PuPt (space group R-3m) by DFT (PBEsol) (remark: not the ground state) => bulk modulus 122 GPa